LAK on r²SCAN geometries run on underdense amorphous InGaZnO4 of density 5.53 g/cm³, O atom (bonded to 1 In, 1 Ga and 2 Zn at 1.91 to 2.41 Å), defect-free, quenched sample 6 (remark: such values missed their lab check; a learned potential made the glass) finished: ¹⁷O quadrupole coupling constant (C_Q) = 2.54 MHz